cubic magnesium oxide (MgO) (Fm-3m, no. 225), carbon replacing oxygen, charge 0, spin 1, about D3d symmetry, nucleus: Mg with 5 O at 2.04 to 2.14 Å and 1 C at 2.18 Å, 2.18 Å from the atom with the most spin, mean of 6 alike by hybrid DFT (HSE06) (remark: the isotropic part lacks core polarization) → ²⁵Mg isotropic hyperfine coupling constant -4.09 MHz, ²⁵Mg axial hyperfine parameter b (A∥ = a + 2b) -1.02 MHz